Calculated properties

W(s) formation from W(C6H6)2(g) and 6 HCHO(g) with 6 C2H2(g), 6 CO(g) and 6 H2(g) as by-products
functional: CCSD(T) with measured sublimation enthalpies
enthalpy change of the reaction at 298 K: 10.17 eV